First-principles data

DFT-LDA predicts that LiMo$_{3}$S$_{6}$ (lithium molybdenum sulfide) in P$\bar{3}$m1 (using the LiMo$_{3}$Se$_{6}$ cell parameters) has a density of states within about 0.2 eV of the Fermi level of 0.615 states/eV per atom.